DFT results

Calculations on the gas-phase DI process e⁻ + AsH2(NH2) → 2e⁻ + AsH2⁺ + NH2 with ωB97M-V//ωB97X-D3(BJ) (remark: not checked against measurements) yield a thermochemical threshold at 0 K of 12.00 eV. Calculations on the reaction Hf-O-H* + Zr(NMe2)4 → Hf-O-Zr(NMe2)3* + HNMe2 (next cycle's ligand exchange; following O-H* + HfCl4 → O-HfCl3* + HCl and then O-HfCl3* + H2O → O-HfCl2(OH)* + HCl and then O-HfCl2(OH)* + H2O → O-HfCl(OH)2* + HCl and then O-HfCl(OH)2* + H2O → O-Hf(OH)3* + HCl; the grafted Hf is bonded to one O and one OH of the surface) on α-cristobalite SiO2(101) with single silanols (one OH per surface Si) at 4.9 per nm² (1.63 nm² cell) with HSE06-D3(BJ)//r²SCAN+rVV10 (remark: not checked against measurements) yield an E_ads of the unreacted molecule (negative = bound) of -2.03 eV, a reaction energy ΔE, separated reactants → separated products of -1.50 eV, an energy change from the separated reactants to the separated products, at the energetically preferred site found of -1.72 eV, a reaction energy ΔE, separated reactants → adsorbed products (before desorption) of -2.81 eV and an E_des of the gaseous product of 1.32 eV.